Within r2SCAN meta-GGA, tetragonal Ba9Ge4O (I4/m) is found to have an electron eff. mass (ab plane) of 0.33 m0 and an electron m* (∥ c) of 0.36 m0.